LaOBiTe2 (space group P4/nmm), (110) surface, 6.4 Å film by PBEsol → surface energy 0.55 J/m²
Al₂NP(112̄0) surface (space group P3m1, No. 156), 6.9 Å film by PBEsol → surface energy 0.48 J/m²
MgAg3 (space group I4/mmm), (100) surface, 4.1 Å film by PBE (remark: doubtful: it includes the strain energy of another functional's geometry) → surface energy 0.88 J/m²
AlIn₂AsSb₂(112̄0) surface (space group P3m1, No. 156), 8.8 Å film by r2SCAN (remark: doubtful: it includes the strain energy of another functional's geometry) → surface energy 0.39 J/m²
NaRbF₂(110) surface (space group P4/mmm, No. 123), 10.6 Å film by r2SCAN → surface energy 0.01 J/m²
niobium monophosphide(110) surface (space group I4₁md, No. 109), 8.3 Å film by SevenNet-0 (machine-learned potential) → surface energy 1.64 J/m²
NbTaP₄(010) surface (space group Cm, No. 8), 8.1 Å film by PBEsol → surface energy 2.13 J/m²
HfO2 (space group Pca21), (100) surface, 10.4 Å film by optB86b-vdW (remark: doubtful: it includes the strain energy of another functional's geometry) → surface energy 1.76 J/m²